{"compound": "Sn4S7Se", "space_group": "R3m", "method": "PBEsol", "electron effective mass [mₑ]": 0.39}
{"compound": "InB₂P₃", "space_group": "R3", "method": "r²SCAN", "hole effective mass m_h* harmonically averaged over directions [mₑ]": 0.339}
{"compound": "Mo2PS2", "space_group": "R-3m", "method": "PBE+D3(BJ)", "unit-cell parameter a [Å]": 3.123, "c lattice constant [Å]": 27.90, "theoretical density [g/cm3]": 6.066, "⟨d_NN⟩ [Å]": 2.399, "smallest first-neighbour distance of sulfur [Å]": 2.361, "d_max from S to its first coordination shell [Å]": 2.361}
{"compound": "GaB₅N₅P", "space_group": "Cm", "method": "PBE+D3(BJ)", "E_form [eV atom⁻¹]": -0.88}
{"compound": "SC16 GaAs", "space_group": "Pa3̄", "method": "PBEsol", "remark": "doubtful", "ν (Hill average)": 0.234, "measured": "GaAs (sphalerite, F-43m): Poisson's ratio 0.29"}
{"compound": "NbW2MoTe8", "space_group": "P-6m2", "method": "rVV10", "calculated bandgap energy [eV]": 0.00}
{"compound": "Fe₂SnSi", "space_group": "P6̄m2", "system": "under 9 GPa pressure", "method": "PBEsol", "DOS within ~0.4 eV of E_F [states/eV per atom]": 0.886, "spin polarization near the Fermi level [%]": -59.93, "maximum spin magnetic moment on a single atom [μB]": 1.094}
{"compound": "InAlO3", "space_group": "R32", "method": "GW (G0W0 from PBE)", "calculated bandgap energy [eV]": 4.53}
{"compound": "Ga₃As₂Bi", "space_group": "I4̄m2", "method": "LDA", "compression modulus [GPa]": 62}
{"compound": "LiAgH₂", "space_group": "R3̄m", "method": "PBEsol", "V/N [Å³ per atom]": 10.1}
{"compound": "ZrTiO₄", "space_group": "I4̄m2", "method": "r2SCAN+rVV10", "electron effective mass [mₑ]": 0.80}
{"compound": "CoGe", "space_group": "Pm3̄m", "method": "PBE", "C12 [GPa]": 122.5, "C44 [GPa]": 29.22, "maximum spin magnetic moment on a single atom [μB]": 0.827, "ν (Hill average)": 0.393, "polycrystalline P-wave velocity [km/s]": 4.818, "S-wave velocity of the polycrystalline material [km/s]": 2.024}